cubic V6PdGa (Pm-3, #200) / r2SCAN+Gutzwiller / mass enhancement in the Gutzwiller approximation 1.13 / T-linear electronic heat capacity coefficient per formula unit within the Gutzwiller approximation (GA) 46.0 mJ/(mol K²) / single-component local moment m_rms of the most magnetic site within the Gutzwiller approximation (GA) 1.78 μ_B